DFT results

BaAg2Sn2 [I4/mmm], +1.5% biaxial strain in the (100) plane, other dimensions held / GGA-PBEsol / computed E_g: 0.0 eV
vacancy-ordered double perovskite Cs2HfBr6, initial space group: Fm-3m / mTASK / computed E_g: 4.7 eV
orthorhombic SiS2 [Ibam], -0.5% [100] uniaxial strain / rev-vdW-DF2 / computed E_g: 2.5 eV
Ag2Te2S [C2/m] / HSE / computed E_g: 0.0 eV
orthorhombic Al1 B1 N1 P1 [Pmm2], (010) plane strained biaxially by -3% / HSE / computed E_g: 0.0 eV
Sr2PtO4 [Cmmm] / B1WC / computed E_g: 2.4 eV
cubic perovskite SrSiO3 / PBEsol+D3 / computed E_g: 2.8 eV
orthorhombic C1 Ge5 Sn2 [Cmm2], (100) plane strained biaxially by +1.6% / AM05+SOC / computed E_g: 0.0 eV
triclinic Bi2 Cs2 O5 [P1], -2.25% [100] uniaxial strain / HSE / computed E_g: 2.4 eV
tetragonal Cu1 Nb2 [I4/mcm] / HSE / computed E_g: 0.0 eV
hexagonal Pd1 Sb1 Sr1 [P-6m2], uniaxially strained by +3% along [1-100], zero transverse strain / HSE / computed E_g: 0.0 eV
trigonal Ba2 O9 Sr1 Zr3 [P3m1], fixed Ba2SrTi3O9 cell / HSE / computed E_g: 5.1 eV
AgAl3As2Te2 [P-4m2], +1.6% biaxial strain in the (100) plane / DD-RSH-CAM / computed E_g: 1.5 eV
tetragonal Br1 Cl5 Cs2 Pb1 [I4mm] / PBE0 / computed E_g: 2.8 eV
SrCaTe2 [R-3m] / r²SCAN / computed E_g: 2.0 eV
K2NaRhF6 [Fm-3m] / LDA / computed E_g: 2.0 eV